Computed values

F on O's site next to La on Hf's site in monoclinic HfO2 (space group P21/c) (charge +1, spin 1/2, on the O site with 3 Hf at a mean 2.08 Å, about C1 symmetry, nucleus: Hf with 7 O at 2.02 to 2.46 Å, 2.04 Å from the atom with the most spin) was studied in DD-PBE0 on HSE06 geometries (remark: the isotropic part lacks core polarization), where its isotropic ¹⁷⁷Hf hyperfine coupling a equals -22.0 MHz and its axial ¹⁷⁷Hf hyperfine coupling b (A∥ = a + 2b) equals -0.98 MHz.